Calculated properties

a-InGaZnO4, Zn atom (bonded to 4 O; to 5 O without the defect; 1.90 Å from the defect) at an O vacancy (charge 0; the missing O was bonded to 1 In and 3 Zn; nearest metals Zn at 1.7 Å, Zn at 1.9 Å, In at 2.0 Å, Zn at 2.5 Å and Ga at 3.5 Å) / DFT-r2SCAN (remark: not checked against measurements; a learned potential made the glass; it may ionize in a larger cell; with the core hole its sign may differ) / initial-state ΔBE(Zn 1s) vs. the Zn mean in the defect-free film 0.31 eV / initial-state ΔBE(Zn 1s) vs. the same atom without the defect 0.85 eV